Computed values

single Al adatom on 3% biaxially tensile-strained Cu(111) by transition-state theory on RPBE with r2SCAN+rVV10's prefactor (remark: not checked against measurements; only a scale, as the barrier is under 3 kT) => single-path hopping rate in the most favourable direction at 25 °C 6.4e+11 s⁻¹, single-path hopping rate in the most favourable direction at 100 °C 8.5e+11 s⁻¹, single-path hopping rate in the most favourable direction at 250 °C 1.2e+12 s⁻¹, single-path hopping rate in the most favourable direction at 400 °C 1.4e+12 s⁻¹
a single Ti adatom on Al(111) under 3% of biaxial tension by transition-state theory on RPBE with r2SCAN+rVV10's prefactor (remark: not checked against measurements) => single-path hopping rate in the most favourable direction at 25 °C 7.2e+08 s⁻¹, single-path hopping rate in the most favourable direction at 100 °C 4e+09 s⁻¹, single-path hopping rate in the most favourable direction at 250 °C 2.8e+10 s⁻¹, single-path hopping rate in the most favourable direction at 400 °C 8.1e+10 s⁻¹